Simulation summary

compound & space group & case & theory & remark & result \\
\hline
AtH4N & Imm2, #44 & under biaxial strain of +2% in the (001) plane & PET-MAD-S 1.6 (machine-learned potential) & - & volume 18.3 Å³ per atom \\
TaW3 & Immm & - & r2SCAN meta-GGA & - & length of lattice vector a 3.194 Å; length of lattice vector b 4.517 Å; lattice constant c 9.051 Å; calculated density 18.63 g/cc; mean nearest-neighbor separation 2.750 Å; d_min(Ta–first shell) 2.766 Å \\
LaPt2Zn2 & P4/mmm, #123 & - & HSE06 hybrid DFT & - & theoretical bandgap 0.00 eV \\
C4HfMoSi2 & P3m1, #156 & under biaxial strain of +2% in the (0001) plane, other dimensions fixed & DFT (PBEsol) & without LO-TO splitting & top zone-centre optical mode 849 1/cm \\
AlIn5P4Sb2 & P3m1, #156 & +1.5% strain applied along the [1-100] axis & DFT (PBEsol) & - & volume 27.5 Å³ per atom \\
Cd3Zn2Se2Te3 & R3m & -0.75% biaxial strain in the (0001) plane & PET-OMat-S (machine-learned potential) & - & total energy per atom referenced to zero strain 0.892 meV per atom; average in-plane stress (tensile positive) -0.610 GPa \\
BiTe2 & C2/m, #12 & - & DFT-LDA & - & density of electronic states g(E) within roughly 0.2 eV on either side of the Fermi level 0.453 states/eV per atom \\
K2NiF4-type dicalcium silicate & - & - & AM05 & - & static dielectric constant ε0 16.3 \\